First-principles data

t-phase (P42/nmc) ZrO$_{2}$ containing 12.5 at.% La on a cation basis and compensating V_O on 3.12% of the O sites, with La successively filling adjacent cation planes parallel to (001) of the polar phase, variable-cell relaxation to zero stress, Zr$_{28}$La$_{4}$O$_{62}$ supercell
functional: r2SCAN+rVV10
remark: the tetragonal cell is distorted, and is tetragonal only on average
Born effective charge Z* of La (average): 4.29 e
Born effective charge Z* of Zr (average): 5.40 e
Born effective charge Z* of O (average): -2.71 e